{"compound": "Ca(N3)2", "space_group": "P-1", "experiment": "Ca(N3)2 (Fddd): density 2.2 g/cm³", "method": "r²SCAN", "density ρ [g/cm^3]": 1.63, "cohesive energy of the solid [eV/atom]": 4.54}
{"compound": "Cs3Fe8As8", "space_group": "P4/mmm", "method": "r²SCAN", "average volume per atom [Å³ per atom]": 25}
{"compound": "Na2MgSn", "space_group": "P6_3/mmc", "method": "r²SCAN", "magnetic moment per atom [μ_B/atom]": 0.0}
{"compound": "LaOI", "space_group": "P4/nmm", "method": "r2SCAN+rVV10", "density ρ [g/cm^3]": 5.94, "cohesive energy of the solid [eV/atom]": 5.95}